DFT results

an isolated pair of neutral Hf and Pt atoms, lowest electronic state found, head-on collision, by centre-of-mass energy by scalar-relativistic Hartree-Fock (remark: not checked against measurements; lacks spin-orbit coupling, which matters here) => distance of closest approach at 1 eV 1.896 angstrom, distance of closest approach at 3 eV 1.829 angstrom, distance of closest approach at 10 eV 1.672 angstrom, distance of closest approach at 30 eV 1.462 angstrom, distance of closest approach at 100 eV 1.214 angstrom
monoclinic HfO$_{2}$(-111) hydroxylated to 2.3 bridged and 2.3 terminal OH groups/nm², surface O atom (bonded to 3 Hf, and to Hf of the adsorbate; 1.5 Å below the adsorbate-free surface's top heavy atom) beside the adsorbed product of the step O-H* + O-Hf(C5H5)(NMe2)2* → (O)2Hf(C5H5)(NMe2)* + HNMe2 (earlier: HfCp(NMe2)3 binds at O-H and loses NMe2 as HNMe2), adsorbate coverage of 0.76 per nm² by r2SCAN+rVV10 (remark: the product may have lower forms) => shortest O-Hf bond distance 2.07 angstrom, longest O–Hf bond 2.24 angstrom, interatomic distance of the O-Hf bond (substrate to adsorbate) 2.78 angstrom
amorphous In-Ga-Zn oxide (In:Ga:Zn = 2:1:1), Ga atom (bonded to 4 O; 3.55 Å from the defect) at an O vacancy holding one H (charge +1; as H on metal; the missing O was bonded to 2 In and 1 Ga; nearest metals In at 2.1 Å, In at 2.1 Å, Ga at 2.8 Å, Zn at 3.7 Å and Ga at 3.9 Å) by r²SCAN (remark: such values missed their lab check; a learned potential made the glass; includes a lasting rearrangement of the glass) => nuclear quadrupole coupling constant C_Q of ⁷¹Ga 14.1 MHz, EFG tensor asymmetry 0.77
gas-phase dissociative electron attachment e⁻ + CF2=CH → CF2⁻ + CH, parent molecule: 2,2-difluorovinyl radical by CCSD(T)//ωB97X-D3(BJ) (remark: not checked against measurements) => thermodynamic threshold energy at 0 K 4.65 eV